| Crystal | Symmetry | System | Functional | Remark | Result |
|---|---|---|---|---|---|
| single oxygen vacancy near the interface between (100)-oriented orthorhombic Hf0.5Zr0.5O2 and the amorphous Al2O3 beneath it | - | distance from interface 2 into o-Hf0.5Zr0.5O2: 5.8 Å, site bonded to 2 hafnium and 1 zirconium atoms | TASK | one site in one model; shallow levels aren't counted | preferred charge state with EF at the top of the valence band of orthorhombic Hf0.5Zr0.5O2 2 e; most stable charge state for EF at the conduction band minimum of orthorhombic Hf0.5Zr0.5O2 0.00 e |
| amorphous-phase La2O3 | - | reaction La-O + HBr → La-Br + H-O of one molecule with one La-O bond, representative La–O bond of 2.46 Å, attacked La 7-coordinated by O, leaving O bonded to 4 La at 104°, 106° and 135° to the bond, product state | r²SCAN+rVV10 | a learned potential made the glass; other bonds change too; the molecule falls apart with no barrier; the attacked bond doesn't fully break | leaving-group distance d(La–O_lg) at the attacked La 2.58 Å; d(La–Br) between the attacked atom and the Br from the molecule 3.42 Å; distance between the attacking molecule's bromine and the transferring hydrogen 2.68 Å; internuclear distance r from the migrating H to the leaving-group O 0.97 Å |
| clean RuAl(110) surface | - | ordered monolayer of the phosphonic acid C11H26NO3P (R-PO(OH)2 → RPO3H* + ½ H2, R = 11-aminoundecyl), 3.99 molecules/nm², 1 per cell | optB88-vdW on rev-vdW-DF2 geometries | not checked against measurements; r2SCAN+rVV10's magnetism here may be an artefact | average reaction energy per adsorbate (uncoated surface and gas as reference, negative = favourable) -3.36 eV |
| I abstraction from adsorbed Al(N(CH3)2)2I, yielding Al(N(CH3)2)2* + I*, on the Al-terminated (110) surface of D023 ZrAl3 | - | - | rev-vdW-DF2 | this method missed its lab check | barrier height from the adsorbed reactant to the transition state 0.32 eV; transition-state energy relative to the gas-phase reactant -2.78 eV |
| gaseous Pt(OH)(dmap) | - | name: (1-dimethylamino-2-propoxo)(hydroxo)platinum | binary-encounter-Bethe (BEB) theory on Hartree-Fock orbitals with an ωB97M-V threshold | not checked against measurements | electron-impact TICS at 8 eV 0.0254 Å²; electron-impact TICS at 10 eV 0.379 Å²; electron-impact TICS at 12 eV 1.05 Å²; electron-impact TICS at 15 eV 2.88 Å²; electron-impact TICS at 20 eV 7.49 Å²; electron-impact TICS at 30 eV 15.0 Å² |
| wurtzite AlN | P63mc | O on N's site next to S on N's site, charge +1, spin 1/2, about C1 symmetry, nucleus: N with 4 Al at 1.86 to 1.90 Å, 1.86 Å from the atom with the most spin | DFT-HSE06 | this charge is never the stable one | PAW-sphere p spin population of the atom 0.029 electrons |
| wurtzite zinc oxide | P6_3mc | (Cu_{Zn} + Na_{Zn}) complex, charge -1, spin 1/2, about Cs symmetry, nucleus: Na with 4 O at 2.18 to 2.22 Å, part of the defect, 3.11 Å from the atom with the most spin | DD-PBE0 on HSE06 geometries | the isotropic part lacks core polarization | isotropic hyperfine constant A_iso of ²³Na -0.55 MHz; ²³Na axial hyperfine parameter b (with A∥ = a + 2b) 0.52 MHz |
| α-Al2O3 | R-3c | Ga on Al's site next to N on O's site, charge +3, atom: N with 2 O at 1.49 to 1.51 Å and 3 Al at 2.09 to 2.28 Å, part of the defect | PBEsol ΔSCF on r²SCAN geometries | such values missed their lab check | N 1s XPS chemical shift vs. N on the O site (q = -1) 8.45 eV |
| amorphous InGaZnO_x (In/Ga/Zn molar ratio 3/1/1) | - | metal with a share of the trapped electrons at an O vacancy holding one H (charge -1; with two electrons trapped on metals) | DFT-r2SCAN | such values missed their lab check; a learned potential made the glass; most sites may ionize in a larger cell; some sites include a lasting rearrangement of the glass; most sites are probably less stable than at charge +1 | average magnitude of C_Q(⁶⁷Zn) over 5 such Zn sites 23.4 MHz; ⁶⁷Zn C_Q magnitude (min of 5 Zn sites) 11.4 MHz; 5-site maximum of the magnitude of C_Q = eQV_zz/h for Zn-67 where the atom in question is Zn 37.0 MHz; site-to-site variation in the absolute ⁶⁷Zn quadrupole coupling constant C_Q (1σ, 5 zinc sites) 12.1 MHz |
| molybdenum | Im-3m | Hf randomly substituted for Mo, N_defects/N_sites = 12.0/100 | LDA on PBEsol geometries | - | N(EF) 0.53 states/(eV atom) |
| CHCHC adsorbed on Ir(100) | - | - | RPBE//rev-vdW-DF2 | the same calculation in rev-vdW-DF2 missed its lab check | E_form using CH4 gas and H2 gas as references 3.67 eV |
| SiH3CH3 adsorbed on the Si-terminated TaSi2(10-12) surface pre-covered by 17.7 Ta nm⁻² | - | cell cross-section 1.53 nm^2 | rev-vdW-DF2 | it may split as it lands; the layer has a lower arrangement that the search missed | shortest adsorbate-to-substrate Si–Ta bond distance 2.60 Å; shortest adsorbate-to-substrate H–Ta bond distance 1.89 Å; C–H bond length in the adsorbate 1.10 Å; C–Si bond length in the adsorbate 1.88 Å; max. Si-H bond length (adsorbate) 1.75 Å |